{"formula": "NiCuIn4", "sg": "I422", "xc": "PET-OMat-S (machine-learned potential)", "bulk modulus [GPa]": 71}
{"formula": "Nb3Ru6Co2Ni", "sg": "Pmm2", "xc": "PET-OMat-S (machine-learned potential)", "bulk modulus [GPa]": 239}